Computed values

## clean Cu(100), ordered monolayer of the thiol C6H6S (R-SH → RS* + ½ H2, R = phenyl)
r2SCAN+rVV10 on rev-vdW-DF2 geometries results
remark: this kind of calculation missed its lab check; without the metal adatoms that real thiolates bind
energetically most favorable coverage on a per-molecule basis (out of 3.94, 4.51 and 5.26): 3.94 molecules/nm²

## clean monoclinic HfO2(-111), ordered monolayer of the alcohol C12H26O (R-OH → RO* + H*, R = dodecyl, H* on a surface anion)
BEEF-vdW on rev-vdW-DF2 geometries results
remark: this kind of calculation missed its lab check; at one density or more, protons moved, so the layer isn't quite the equation's product
surface coverage giving the lowest energy per molecule, out of 2.29 and 4.58: 2.29 molecules/nm²